Simulation summary

With PBEsol+DMFT, we obtain for Ge incorporated on the O sublattice (Ge_{O}) (site 3 of 3) in CaV₂O₆ in C2/m, No. 12 (1-in-18 replacement) a largest lasting moment of a d shell in the paramagnet of 1.035 μB and a largest instantaneous moment of a d shell of 1.665 μB. Calculations on Si incorporated on the In sublattice (SiIn) (next to 1 As and 5 Sb) in In₇As₃Sb₄ in C2/m, No. 12 (1-in-21 replacement) with r2SCAN meta-GGA yield a lattice constant a of 13.69 Å, a lattice constant b of 4.132 Å, a lattice constant c of 12.77 Å, a mean distance from the doped site to its 6 nearest neighbours of 2.784 Å and a change in volume per atom of -0.845 %. With PBEsol+SOC, we obtain for DyNiSb2 in P4/nmm a density of states within about 0.2 eV of the Fermi level of 1.796 states/eV per atom, a largest spin moment on one atom of 4.517 μB and a largest orbital moment on one atom, in size of 2.709 μB. With GGA-PBEsol, we obtain for K₂LiAgTiS₄ in P1, No. 1 an onset of strong absorption (10 per μm) of 2.285 eV, a reflectance at 589 nm of 21.44 %, a refractive index at 589 nm of 2.657, an extinction coefficient at 589 nm of 0.395, a refractive index at 193 nm of 1.794 and an extinction coefficient at 193 nm of 1.260. With r²SCAN0, we obtain for In2TeS4 in C2/m a theoretical band gap of 2.5 eV. Calculations on Cl incorporated on the Se sublattice (ClSe) (4-fold site) in Rh₄InSe₈ in I-4m2, No. 119 (1-in-16 replacement) with r2SCAN meta-GGA yield a density of states within about 0.4 eV of the Fermi level of 0.450 states/eV per atom. Calculations on a neutral Nd vacancy in NdPd3S4 in Pm-3n (32-atom cell) with r2SCAN meta-GGA yield a density of states within about 0.4 eV of the Fermi level of 0.192 states/eV per atom, a spin polarisation near the Fermi level of 3.12 %, a net spin moment of the cell of 8.986 μB and a largest spin moment on one atom of 2.712 μB. With GGA-PBEsol, we obtain for a neutral vanadium monovacancy (v_{V}) in VMo₂ in Cmcm, No. 63 (supercell of 36 atoms) a density of states within about 0.4 eV of the Fermi level of 0.688 states/eV per atom. With r2SCAN meta-GGA, we obtain for In incorporated on the Cd sublattice (InCd) in Pb₅CdS₆ in P-3m1, No. 164 (1-in-4 replacement) a lattice constant a of 4.142 Å, a lattice constant c of 20.60 Å, a mean distance from the doped site to its 6 nearest neighbours of 2.728 Å and a change in volume per atom of 0.090 %. Calculations on a neutral Al-on-La antisite defect (AlLa) in La₂Pd₄InAl₃ in C222, No. 21 (30 atoms per supercell, pure elements as reference) with r²SCAN+SOC (remark: doubtful: it includes the strain energy of another functional's geometry) yield a defect formation energy of 2.9 eV. Calculations on a neutral Ir monovacancy (VIr) in IrCu₂Al₄ in Cmmm, No. 65 (supercell of 28 atoms) with r²SCAN+SOC yield a density of states within about 0.4 eV of the Fermi level of 0.223 states/eV per atom. With PET-OMat-S (machine-learned potential), we obtain for Sn substituting for Al in Sm3AlC in Pm-3m (1 in 8) a substitution energy of -1.6 eV. With r2SCAN meta-GGA, we obtain for FePt₂Ni₂ in R3m, No. 160 a density of states within about 0.2 eV of the Fermi level of 0.819 states/eV per atom, a spin polarisation near the Fermi level of -59.15 % and a largest spin moment on one atom of 3.145 μB. With r2SCAN meta-GGA, we obtain for a Sc₅S₂(001) slab in C2/c, No. 15 (slab thickness = 15.5 Å) a mean distance to the nearest neighbour of 2.586 Å, a distance between the film's outermost nuclei of 14.38 Å and a shortest distance between two atoms of 2.538 Å. With SOGGA11, we obtain for ZrFeCo₄ in F-43m, No. 216 a net moment of 1.2 μB/atom. Calculations on the (11-20) surface of PtPd5 in P-6m2 (5.4 Å film) with GGA-PBEsol yield a surface energy of 2.0 J/m2.